Q: What does RPBE give for Ru on Cu's site in CuAl (C2/m) (the 2a Cu site, cell with β = 125°) (remark: not checked against measurements)?
A: The formation energy relative to the most stable Ru site in the extreme Cu-rich limit, where a native defect has zero formation energy is 0.41 eV, the formation energy relative to the most stable Ru site in the extreme Al-rich limit, where a native defect has zero formation energy is 0.41 eV and the relative formation energy of Ru (most stable site = 0) at chemical potentials midway between the two limits is 0.41 eV.